Q: What does transition-state theory on optB88-vdW//r²SCAN+rVV10 give for the reaction Ru(tmm)(CO)3 → Ru(tmm)(CO)2* + CO (Ru(tmm)(CO)3 = tricarbonyl(trimethylenemethane)ruthenium) at a full inhibitor layer of HCOOH (bound by HCOOH + OH* → CHO2* + H2O; 1.4 per nm²) on methylated a-SiO2 slab modeling SiOCH, bearing 2.8 Si-CH3 groups and 1.4 OH groups per nm² (A = 1.45 nm², P = 10 Pa) (remark: not checked against measurements; one patch of a glass that a learned potential made; the slab may have a lower form; with estimated vibrations)?
A: The kB T² d ln k_des/dT for the gaseous product at 250 °C is 0.28 eV and the log10(k_des/s⁻¹) of the gaseous product at 250 °C is 11.3.

Task: estimate the transition-state theory on rev-vdW-DF2//r²SCAN+rVV10 result for the reaction O-H* + MoCl5 → O-MoCl4* + HCl on amorphous HfO2 with 6.7 OH per nm² (1.19 nm² cell, gas at 10 Pa) (remark: not checked against measurements; one patch of a glass that a learned potential made; other bonds change too; with estimated vibrations).
Answer: kB T² d ln k_des/dT for the gaseous product at 250 °C 0.46 eV and log10(k_des/s⁻¹) of the gaseous product at 250 °C 12.4

Q: What does transition-state theory on r²SCAN+rVV10 give for the reaction NH2* + CF3COOH → O2CCF3* + NH3 on a-Si3N4 with 4.3 NH2/nm² and 4.3 NH/nm² (A = 1.16 nm², P = 10 Pa) (remark: not checked against measurements; its edge-sharing tetrahedra may be unusually reactive; one patch of a glass that a learned potential made; the slab has a lower form)?
A: The kB T² d ln k_des/dT for the gaseous product at 250 °C is 0.39 eV, the base-10 logarithm of the Arrhenius A factor for release of the gaseous product from the surface, in s⁻¹, at 250 °C is 15.0 and the log10(k_des/s⁻¹) of the gaseous product at 250 °C is 11.2.

Q: What does transition-state theory on optB88-vdW//r²SCAN+rVV10 give for the reaction O-H* + MoO2Cl2 → O-MoO2Cl* + HCl at a full inhibitor layer of trichloro(propyl)silane (bound by Si(nPr)Cl3 + H* → SiC3H7Cl2* + HCl; 2.7 per nm²), less one molecule per cell, on amorphous Al2O3 surface with an OH density of 7.2 nm⁻² (A = 1.11 nm², P = 10 Pa) (remark: not checked against measurements; one patch of a glass that a learned potential made; the slab has a lower form; with estimated vibrations)?
A: The kB T² d ln k_des/dT for the gaseous product at 400 °C is 0.56 eV and the log10(k_des/s⁻¹) of the gaseous product at 400 °C is 12.0.